Calculated properties

* LaZn3Al (I4mm): GAM lowest Γ-point phonon frequency excluding acoustic modes (imaginary reported as negative) 91.96 cm^-1